Calculated properties

Crystal	Symmetry	Case	Functional	V/N [Å3/atom]
K2RuCl3Br3	R3m	+2% biaxial strain in the (0001) plane	PET-OMat-S (machine-learned potential)	30.9
ordered AlP0.5As0.25Sb0.25	R3m	-	GFN1-xTB (tight binding)	22.2